DFT results

r2SCAN+SOC run on titanium diselenide, 2D sheet (remark: doubtful) finished: E_vac − EF = 5.40 eV
GGA-PBEsol run on In3Sc2P5 (R-3m) finished: volume per atom = 19.6 Å3/atom
HSE run on Sc5GaN6 (C2/m), (001) biaxial strain, ε = +1% finished: d_max from Sc to its first coordination shell = 2.265 angstrom, lattice strain perpendicular to the (001) planes = -0.409 %
HSE run on Mg3CdSn2Se6 (P4mm) finished: calculated energy gap = 0.00 eV
r²SCAN run on Na3V2MnO6 (P-1) finished: total magnetic moment per atom = 0.00 μB per atom
r²SCAN run on ordered InAs0.5P0.5 (Pmc21) finished: volume per atom = 27.1 Å3/atom
HSE run on HfSn2S5Se (Cm) finished: calculated Eg (direct) = 1.836 eV
GGA-PBEsol run on LiZrIrSn (P-43m) finished: volume per atom = 16.8 Å3/atom
PET-OMat-S+D3(BJ) (machine-learned potential) run on Ti2Sn2S5Se3 (P3m1) (remark: without LO-TO splitting) finished: ω_max(Γ) = 364 1/cm
LAK run on Fr2TeCl6 (Fm-3m) finished: hole effective mass (harmonic mean over directions) = 2.157 m_e, median photon energy of the optical transitions = 7.332 eV
r2SCAN-L run on Ba2ZnAsSb (Cmc21) finished: calculated energy gap = 0.29 eV
HSE run on akimotoite (magnesium metasilicate) (R-3), (11-20) plane strained biaxially by +3%, remaining dimensions unchanged finished: average nearest-neighbour interatomic distance = 1.831 angstrom, shortest Si nearest-neighbour distance = 1.773 angstrom, d_max from Si to its first coordination shell = 1.846 angstrom